Simulation summary

r²SCAN predicts that double perovskite La2MgIrO6 has a theoretical density of 7.88 g/cc, an E_compound − E_competing phases of -17 meV per atom and an atomization energy per atom of 6.15 eV atom⁻¹.
r²SCAN predicts that La3 Pd12 Zr1 in #123 has a bulk modulus B0 of 130 GPa.
HSE06+D3 predicts that Ag2 Ge1 Mg1 Te4 in #121 has a computed minimum direct band gap of 0.92 eV, a computed band gap including spin-orbit coupling of 0.68 eV, a theoretical density of 5.63 g/cc and an E_compound − E_competing phases of 80 meV per atom.
r²SCAN predicts that Ni1 Si1 U1 in #62 has a mean atomic volume of 15.7 Å³ per atom.
r²SCAN gives the (102) surface of Zr4PdSi in P4/mcc an E_surf of 1.99 J/m2.
the study of a defect in HSE06 (with r²SCAN's lattice and size correction) predicts that silicon replacing bismuth in Bi2 O2 S1 in #58 has a donor ionisation energy EC − ED calculated with HSE06 of 0.03 eV, a HSE06 defect acceptor level above the VBM of 1.61 eV and a HSE06 depth of the defect's deepest level from the nearer band edge of 0.36 eV.
r²SCAN gives La3 Pd20 Si6 in #225 a magnetic moment per atom of 0.00 μB/atom.
HSE06 predicts that Ag2 S1 in #63 has an enthalpy of formation of -0.15 eV atom⁻¹. Experimentally, Ag2 S1 (α) has a formation enthalpy of -31.8 kJ/mol (298 K).
r²SCAN gives Al4 O7 Sr1 in #15 an enthalpy of formation of -3.32 eV atom⁻¹.
r²SCAN predicts that Ir1 Mn5 in #65 has a theoretical density of 9.20 g/cc, an E_compound − E_competing phases of 12 meV per atom, an atomization energy per atom of 4.11 eV atom⁻¹ and a Fermi-level density of states of 0.40 per eV per atom.
HSE06 gives Al2 Cd1 Ge1 N4 in #121 a computed VBM–CBM gap of 3.39 eV.
HSE06, on the structure from r²SCAN, of the electrons alone, at long wavelengths gives marokite (CaMn2O4) a birefringence of 0.114 and a refr. index of 2.186. In the lab, it shows a refractive index of 2.42 (marokite, at 589 nm, greatest principal value, approximate).
r²SCAN predicts that the (101) Co5 Os11 surface in #123 has an E_surf of 2.57 J/m2.
r²SCAN+rVV10 predicts that Al1 Gd1 Ge2 Zn1 in #156 has a mean atomic volume of 20.5 Å³ per atom.
r²SCAN+U predicts that the (11-1) Ni1 O4 Te1 surface in #14 has an ionization potential of 7.57 eV.
r²SCAN+rVV10 predicts that Ga3 La3 Pt8 in #71 has a mean atomic volume of 19.5 Å³ per atom.